According to r²SCAN, Ru8Al4Ge3Si6 in C2/c has a calculated density of 7.32 g cm⁻³ and a cohesive energy per atom of 5.56 eV/atom.

According to r2SCAN+rVV10, LaCd2ZnP3 in #63 (temperature: 300) has a highest principal lattice thermal conductivity (LTC) at 300 K from an r2SCAN phonon BTE calculation of 7.29 W/mK, a Tr(κ_L)/3 of the isotopically pure material at 300 K (BTE, r2SCAN functional) of 5.37 W/mK, a 4ph scattering rate Γ_4ph normalised by the total rate for heat-carrying modes at 300 K (BTE with r2SCAN force constants) of 8.0 %, a mean free path above which phonons carry half of the heat at 300 K (Boltzmann transport, r²SCAN) of 27.7 nm, a lattice thermal conductivity along the a axis at 300 K from the Boltzmann transport equation with r2SCAN of 7.29 W/mK and a r2SCAN lattice thermal conductivity κ_L in the b direction at 300 K from the phonon Boltzmann equation of 6.87 W/mK.

According to linear response in PBEsol, V2Cr2SiB6 in #65 has a λ_e-ph of 0.24.

At the r²SCAN level, Y2BiThO4 in P4/mmm shows a calculated density of 7.78 g cm⁻³, an E_hull (compound itself excluded from the hull) of 18 meV per atom, a cohesive energy per atom of 6.87 eV/atom and a Fermi-level density of states of 0.08 per eV per atom.

According to HSE, K5Se3 in I4/m has a calculated electronic band gap of 1.59 eV.

At the r²SCAN level, CsTlZrTe2Se in P21/c shows an incompressibility of 15 GPa.

At the r2SCAN+U level, Y2Cu2O5 in #62 (remark: without scattering by spins) shows an a-axis lattice thermal conductivity κ_lat at 300 K (r2SCAN+U, phonon BTE) of 6.42 W/mK, a b-axis κ_L at 300 K from the phonon BTE with r2SCAN+U of 6.54 W/mK, a κ_ph ∥ c (300 K, BTE, r2SCAN with Hubbard U) of 6.59 W/mK, a maximum directional κ_L at 300 K from the r2SCAN+U phonon Boltzmann transport equation of 6.59 W/mK and an average lattice thermal conductivity of the isotopically pure crystal at 300 K (BTE, r2SCAN+U) of 6.55 W/mK.

At the Boltzmann equation in r2SCAN+rVV10 level, CsRbGa2O4 in Pbca (temperature: 300) shows a lattice thermal conductivity (κ_xx + κ_yy + κ_zz)/3 at 300 K (r2SCAN, BTE) of 1.43 W/mK, an average frequency-normalised phonon broadening at 300 K from r2SCAN including dispersion interactions of 4.3 % and a relative coherence contribution to the lattice thermal conductivity at 300 K (dispersion-corrected r2SCAN) of 42 %.

According to r2SCAN+rVV10, Sc3TiRh4AsTe3 in P-42m has a magnetization M of 0.00 μB per atom.

At the r²SCAN level, the (101) face of CuAl2Si2As5 in #1 (remark: may be polar) shows a surface energy γ of 0.90 J/m^2.

At the r2SCAN+U level, Sr2CuTaO6 in #87 shows an E_form of -2.65 eV/atom.

At the GGA-PBEsol level, Th5Sn3B in #193 shows an E_form of -0.53 eV/atom.